r2SCAN+D3 gives SrCd₂BrCl₅ (No. 156) a mass density of 3.82 g/cc and an energy relative to competing phases of 100 meV/atom.

rev-vdW-DF2 gives PtAu₂Br₆ (No. 162) an E_form of -0.1 eV per atom.

r2SCAN gives KAuTe (No. 51) (temperature: 600, doping: 20) a ratio of best-axis to polycrystalline power factor (p-type) of 2.28.

r2SCAN, for the best-conducting or the mean polarisation predicts that BaBiPo₃ (No. 129) (remark: above a zero of ε1 at 3.69 eV that is too damped to count) has a ħω_p of the lowest plasmon (most conductive polarisation or polarisation average) of 12.45 eV.